Simulation summary

* gaseous Hf(allyl)(NMe2)3⁺, doublet, cation of: (allyl)tris(dimethylamido)hafnium: ωB97X-D3(BJ) Hirshfeld charge on the Hf atom 0.67 e, Hirshfeld charge on the allyl ligand 0.06 e, least positive Hirshfeld charge on one dimethylamido ligand -0.03 e, most positive Hirshfeld charge on one dimethylamido ligand 0.33 e, Hirshfeld spin population on the Hf atom -0.01, Hirshfeld spin population on the allyl ligand 0.10